When Zn diffusion along the Σ13 (320)[001] symmetric tilt grain boundary in fcc Cu is calculated with r²SCAN (remark: this method missed its lab check), the diffusion barrier of the Zn_CuV_Cu pair along [001] is 0.60 eV, the diffusion barrier of the Zn_CuV_Cu pair along [2$\bar{3}$0] is 1.21 eV and the barrier to zinc migration by an interstitial or interstitialcy mechanism along [001] is 0.94 eV.